r2SCAN meta-GGA gives the (001) O8 Sn3 Zr1 surface (space group P2/m) a surface energy of 1.42 J/m².
rev-vdW-DF2 gives Se1 Te1 W1 (space group P31c) a theoretical band gap of 1.10 eV.
r²SCAN+rVV10 predicts that Ca2 Pt1 (space group I4/mcm) has a net magnetic moment of 0.00 μB per atom.
HSE06 hybrid DFT gives N1 O32 Sc7 V7 Y1 (space group Fmm2) a theoretical band gap of 3.95 eV.
r2SCAN meta-GGA gives Ga7 Mn7 Ni2 (space group Pmm2) a shear modulus of 62 GPa and a Young's modulus of 156 GPa.
r2SCAN meta-GGA gives Mg2Ni3O6 (space group C2/m) a shear modulus of 95 GPa and a Young's modulus of 237 GPa.
r2SCAN meta-GGA predicts that Ge1 La1 Mg1 (space group P4/nmm) has a density of 5.26 g/cm³, an energy above competing phases of 1 meV/atom, a cohesive energy of 3.89 eV/atom and a states at Fermi level of 0.30 per eV per atom.
r²SCAN+rVV10 predicts that Ba2 Ge1 La2 S3 (space group Pmma) has a shear modulus of 33 GPa and a Young's modulus of 82 GPa.
GGA-PBEsol predicts that Si26 Tl3 (space group P-3m1) (remark: with most of the surface rearranged) has a mean surface energy of the equilibrium shape of 0.62 J/m², a share of the equilibrium shape on its main form of face of 67 %, a flatness of the equilibrium shape of 3.86, an elongation of the equilibrium shape of 1, a sphericity of the equilibrium shape of 0.67 and a formation energy of a 5 nm particle of 0.186 eV per atom.
r2SCAN meta-GGA gives N3 Pt1 W2 (space group P-6m2) a net magnetic moment of 0.00 μB per atom.
derived from r²SCAN, and from the RPA on the lowest face (on RPBE's orbitals, with r²SCAN's relaxation) gives FeBeSi (space group I4mm) a Griffith toughness by the RPA of 1.40 MPa √m.
r2SCAN meta-GGA gives a neutral Zn vacancy defect in N3 Zn1 Zr2 (space group R3m) (in the zinc-rich limit) a formation energy of 0.22 eV.
r2SCAN meta-GGA gives Ti5Si3 (space group P63/mcm) a net magnetic moment of 0.00 μB per atom.
r²SCAN, against HSE06's band edges gives O-site N in calcium ferrite-type MgAl2O4 (space group Pnma) a defect's donor level, below the conduction-band bottom of 6.05 eV, a depth of N's deepest level of 2.11 eV and a defect's acceptor level, above the valence-band top of 2.11 eV.
r²SCAN+U gives Al1 Be3 Cu1 O5 (space group R-3m) a volume of 8.0 Å³ per atom.
r2SCAN meta-GGA gives MgCu2-type ZrZn2 a density of 7.42 g/cm³, an energy above competing phases of -52 meV/atom, a cohesive energy of 3.25 eV/atom and a states at Fermi level of 0.44 per eV per atom. Experimentally, it has a density of 7.16 g/cm³ (cubic).
r2SCAN meta-GGA gives B1 Ge30 Ni26 Pt6 Sb1 (space group Pm) a shear modulus of 66 GPa and a Young's modulus of 172 GPa.
r²SCAN+rVV10 gives Bi1 Ge16 Te15 (space group R-3m) a formation energy of -0.05 eV per atom.
r2SCAN meta-GGA gives Cs13 Ge16 Mg1 Na1 (space group P2_1/c) a bulk modulus of 13 GPa.
r2SCAN meta-GGA gives B2 O6 Pb1 Sn1 (space group R-3) a bulk modulus of 122 GPa.
r2SCAN meta-GGA predicts that a neutral O vacancy defect in O4 Ru1 Ta1 (space group P-42_1m) (in the oxygen-rich limit) has a formation energy of 4.55 eV.
r2SCAN meta-GGA predicts that the (01-18) Cu4 S3 surface (space group R-3m) has a work function of 5.69 eV.
r2SCAN meta-GGA predicts that the (001) Ca1 Hf2 N3 O1 Sc1 surface (space group P4/nmm) has a surface energy of 0.33 J/m².
HSE06 hybrid DFT gives Ga3 O12 Sc2 Y3 (space group P31m) a theoretical band gap of 4.77 eV.